DFT results

formula; case; functional; average H–Mg bond length over 4 bonds to the defect H [Å]
rock salt MgO; H in an interstitial position (H_{i}), charge -1, Td symmetry; RPBE at r²SCAN's lattice; 1.764